Computed values

* Al impurity in a Σ7 [1̄11](321) symmetric tilt boundary of BCC Mo, 1.08 at/nm² of solute: r2SCAN (remark: this method missed its lab check) segregation energy at the most stable site, relative to the most stable site in bulk Mo (negative = bound) -0.41 eV